When Hf5In3 (space group P6_3/mcm) is calculated with MS0, the density of states within about 0.4 eV of the Fermi level is 0.835 states/eV per atom.

When neutral V_Zn (site 1 of 2) in AgBaZn2 (space group R3m) (supercell size: 32 atoms) is calculated with PBEsol, the density of states within about 0.4 eV of the Fermi level is 0.602 states/eV per atom.

When Co2FeMnNi4 (space group P-4m2) is calculated with r2SCAN, the density of states within about 0.4 eV of the Fermi level is 0.695 states/eV per atom, the spin polarisation near the Fermi level is -54.20 % and the largest spin moment on one atom is 3.547 μB.

We ran LDA+SOC on CaMgO6Ru2 (space group P312) (remark: not the ground state) and found that its density of states within about 0.4 eV of the Fermi level is 0.571 states/eV per atom and its largest spin moment on one atom is 0.018 μB.

When Mn_Cu (site 1 of 4) in Cu7PdPt4 (space group P-3m1) (14.3% Mn-doped) is calculated with r²SCAN+SOC, the density of states within about 0.4 eV of the Fermi level is 0.454 states/eV per atom, the net spin moment of the cell is 4.388 μB, the largest spin moment on one atom is 3.875 μB and the largest orbital moment on one atom, in size is 0.010 μB.

When AuCCoY2 (space group Cmmm) is calculated with PBEsol, the density of states within about 0.4 eV of the Fermi level is 0.470 states/eV per atom.

When Ni5Si2 (space group Cccm) is calculated with r²SCAN-L, the density of states within about 0.4 eV of the Fermi level is 0.603 states/eV per atom.

We ran r²SCAN+D3(BJ) on ordered Ta3Te0.5S1.5 (space group Amm2) and found that its density of states within about 0.4 eV of the Fermi level is 0.521 states/eV per atom.